YWN$_3$ (C2/c, #15) by HSE06 hybrid DFT (remark: without LO-TO splitting) -> highest zone-center phonon frequency 1074 cm-1
WO3 (P21/c) by r2SCAN meta-GGA (remark: without LO-TO splitting) -> highest zone-center phonon frequency 1076 cm-1